When Fe dissolved in TaN (P-6m2) (chemical-potential range limited by precipitation of the pure elements or by vacancies forming spontaneously, without other compounds as competing phases) is calculated with r2SCAN meta-GGA (remark: this method missed its lab check; may not be converged with the cell's size; this route is in doubt), the equilibrium activation energy of diffusion by N vacancies, from its most stable site (Ta-rich) is 8.57 eV and the equilibrium activation energy of diffusion by N vacancies, from its most stable site (N-rich) is 16.53 eV.